| Compound | Space group | System | Theory | Remark | Result |
|---|---|---|---|---|---|
| Ba2CaFeO6(110) surface | Fm-3m | 11.5 Å film | HSE06 | - | valence band maximum below the vacuum level 4.71 eV |
| MgAuCu2(100) surface | I4/mmm | 3.9 Å film | r²SCAN+SOC | - | E_vac − EF 4.03 eV |
| PtTe5(100) surface | P2/m | 15.3 Å film | r²SCAN+SOC | - | E_vac − EF 4.90 eV |
| Ca2PbBr6 | C2/m | free-standing 2D crystal, 2 layers | r²SCAN+rVV10+SOC | - | electron affinity χ 3.93 eV |
| Y5Ge3 | P63/mcm | platinum substitutional on germanium (PtGe), 1 in 12 | vdW-DF2 | doubtful: it includes the strain energy of another functional's geometry | substitution energy E_sub -0.53 eV |
| ScNbSi(100) surface | I4/mmm | 5.7 Å film | HSE06 | - | calculated E_gap 0.00 eV |
| PtNi2Cu3 | Pm | - | MS0 | - | DOS near EF (about ±0.4 eV) 0.945 states/eV per atom |
| K2CdO2 | Pbcn | strontium substitutional on potassium (SrK), 1 in 16 | PET-MAD-S 1.6 (machine-learned potential) | - | substitution energy E_sub -1.82 eV |
| TaRuCo2(100) surface | I4/mmm | 5.5 Å film | HSE06 | - | DOS near EF (about ±0.2 eV) 0.821 states/eV per atom |
| Sc2HfRu3 | P4/mmm | neutral hydrogen interstitial (H_{i}), 24-atom cell | MS0 | - | DOS near EF (about ±0.4 eV) 0.515 states/eV per atom |
| In2B2As3Sb(010) surface | Cm | 5.6 Å film | r2SCAN | - | calculated E_gap 0.00 eV |
| ZnSbI | P21/m | - | r²SCAN+D3(BJ) | - | median photon energy of the optical transitions 4.256 eV |
| VCr2Mn | F-43m | - | SevenNet-l3i5 (machine-learned potential) | - | polycrystalline longitudinal sound velocity 6.790 km s⁻¹; polycrystalline transverse sound velocity 2.842 km s⁻¹; Debye temperature ΘD from the average sound velocity 421.3 K |
| MgCN2 | P63/mmc | - | r2SCAN | - | calculated max. energy gap near EF 4.179 eV; calculated energy gap between occupied and unoccupied states 4.179 eV |
| NiPtO3(11-20) surface | R-3 | 7.7 Å film | r2SCAN | not the ground state | net spin moment 0.27 μB/atom |
| CrAl12 | Im-3 | - | PBEsol | - | DOS near EF (about ±0.4 eV) 0.401 states/eV per atom; GH 59.70 GPa; polycrystalline Young's modulus (Hill) 147.9 GPa; C11 174.5 GPa; C12 54.31 GPa; C44 59.44 GPa |
| SrCoAsO6(11-20) surface | P312 | 7.3 Å film | PBEsol | - | electron affinity χ 6.40 eV |
| Zr3Ti3GaBi2 | P-62m | - | rSCAN | - | cell volume per atom 20.7 Å3/atom |
| RhCo2Pt(100) surface | I-4m2 | 5.5 Å film | PBEsol+DMFT | - | max. long-lived d moment (PM state) 1.749 μ_B; max. instantaneous d moment 1.955 μ_B |
| Sc2ZrNiCu2Al3 | Amm2 | - | PET-OMat-S (machine-learned potential) | - | cell volume per atom 16.5 Å3/atom |
| YScSb2 | R-3m | hafnium substitutional on yttrium (HfY), 1 in 7 | HSE06 | - | DOS near EF (about ±0.4 eV) 0.148 states/eV per atom |
| AgIn2AsSe2(100) surface | I-4m2 | 8.5 Å film | HSE06 | - | calculated E_gap 0.52 eV |
| YIr4Ge6 | I-42m | neutral interstitial yttrium (Y_{i}), 33-atom cell | r2SCAN | - | largest atomic shift in the host crystal 0.505 Å |
| La2PtAuZn4 | Amm2 | nickel substitutional on platinum (NiPt), 1 in 4 | r²SCAN+rVV10 | - | DOS near EF (about ±0.4 eV) 0.524 states/eV per atom |